First-principles data

Q: What does r2SCAN give for MgPd2Zn3 [C2/c, monoclinic]?
A: The plasma frequency is 5.71 eV, the rms Fermi velocity ⟨v_F²⟩^(1/2) is 8.18 ×10⁵ m/s, the ρ0λ product is 13.1 ×10⁻¹⁶ Ω m², the minimum plasma energy ħω_p is 5.08 eV, the ωp,max is 6.45 eV and the resistivity scaling figure of merit ρλ for the best axis is 10.8 ×10⁻¹⁶ Ω m².

Task: estimate the r2SCAN result for NiRuP [P4/nmm, tetragonal].
Answer: plasma frequency 4.21 eV, rms Fermi velocity ⟨v_F²⟩^(1/2) 4.64 ×10⁵ m/s, ρ0λ product 13.3 ×10⁻¹⁶ Ω m², minimum plasma energy ħω_p 4.14 eV, ωp,max 4.25 eV and resistivity scaling figure of merit ρλ for the best axis 13.0 ×10⁻¹⁶ Ω m²

Q: What does r2SCAN give for Mg5Sn6 [C2/m, monoclinic]?
A: The plasma frequency is 6.51 eV, the rms Fermi velocity ⟨v_F²⟩^(1/2) is 10.6 ×10⁵ m/s, the ρ0λ product is 13.9 ×10⁻¹⁶ Ω m², the minimum plasma energy ħω_p is 2.43 eV, the ωp,max is 7.90 eV and the resistivity scaling figure of merit ρλ for the best axis is 9.98 ×10⁻¹⁶ Ω m².

Q: What does r2SCAN give for Ir3Zn2 [R-3m, rhombohedral]?
A: The plasma frequency is 5.19 eV, the rms Fermi velocity ⟨v_F²⟩^(1/2) is 6.03 ×10⁵ m/s, the ρ0λ product is 12.8 ×10⁻¹⁶ Ω m², the minimum plasma energy ħω_p is 2.44 eV, the ωp,max is 6.11 eV and the resistivity scaling figure of merit ρλ for the best axis is 9.54 ×10⁻¹⁶ Ω m².

Q: What does r2SCAN give for Ca2Cu4SnSb3 [P-4m2, tetragonal]?
A: The plasma frequency is 4.05 eV, the rms Fermi velocity ⟨v_F²⟩^(1/2) is 7.12 ×10⁵ m/s, the ρ0λ product is 23.1 ×10⁻¹⁶ Ω m², the minimum plasma energy ħω_p is 1.89 eV, the ωp,max is 4.77 eV and the resistivity scaling figure of merit ρλ for the best axis is 17.2 ×10⁻¹⁶ Ω m².

Q: What does r2SCAN give for MgAg2Ga [P4/mmm, tetragonal]?
A: The plasma frequency is 8.43 eV, the rms Fermi velocity ⟨v_F²⟩^(1/2) is 12.9 ×10⁵ m/s, the ρ0λ product is 9.13 ×10⁻¹⁶ Ω m², the minimum plasma energy ħω_p is 8.16 eV, the ωp,max is 8.96 eV and the resistivity scaling figure of merit ρλ for the best axis is 8.40 ×10⁻¹⁶ Ω m².

Q: What does r2SCAN give for manganese disilicide [P4/mmm, tetragonal]?
A: The plasma frequency is 2.15 eV, the rms Fermi velocity ⟨v_F²⟩^(1/2) is 2.62 ×10⁵ m/s, the ρ0λ product is 36.0 ×10⁻¹⁶ Ω m², the minimum plasma energy ħω_p is 1.50 eV, the ωp,max is 2.40 eV and the resistivity scaling figure of merit ρλ for the best axis is 27.1 ×10⁻¹⁶ Ω m².

Task: estimate the r2SCAN result for Ca2MgSn9 [P4/mmm, tetragonal].
Answer: plasma frequency 4.91 eV, rms Fermi velocity ⟨v_F²⟩^(1/2) 8.34 ×10⁵ m/s, ρ0λ product 19.0 ×10⁻¹⁶ Ω m², minimum plasma energy ħω_p 4.88 eV, ωp,max 4.96 eV and resistivity scaling figure of merit ρλ for the best axis 19.0 ×10⁻¹⁶ Ω m²